Computed values

As measured, Li3Bi (Fm-3m) has a formation enthalpy of -232.3 kJ/mol.
Task: estimate the MS2 result for cubic Li3Bi in Fm-3m, #225 (remark: doubtful: it includes the strain energy of another functional's geometry).
Answer: E_f -0.55 eV atom⁻¹

Task: estimate the LAK result for GaAlBP3 in P3m1, #156 (remark: doubtful: it includes the strain energy of another functional's geometry).
Answer: E_f -0.34 eV atom⁻¹